Simulation summary

| Crystal | Case | Theory | Remark | Result |
|---|---|---|---|---|
| β-Si3N4(0001) with 6.0 NH2 and 6.0 NH per nm² | Cl atom (in Cl2OV; bonded to V; one of 2 alike) of the adsorbed product of the step N-H* + VOCl3 → N-VOCl2* + HCl, coverage 0.67 per nm² | HSE06 ΔSCF on r2SCAN+rVV10 geometries | not checked against measurements; the product may have lower forms; less sure, as electrons probably drifted into a level that the hole pulls down | Cl 2p3/2 binding energy minus that of Cl bonded to V in gaseous VOCl<sub>3</sub> -2.88 eV |
| clean anatase TiO<sub>2</sub>(101) | F atom (bonded to Xe, and to Ti of the surface) of intact adsorbed XeF2, adsorbed at a surface density of 0.86 × 10¹⁴ per cm² | PBEsol ΔSCF on r2SCAN+rVV10 geometries | not checked against measurements; at best metastable, as a reacted form is lower; less sure, as electrons probably drifted into a level that the hole pulls down | F 1s binding energy minus that of F bonded to Xe in gaseous XeF<sub>2</sub> -0.42 eV |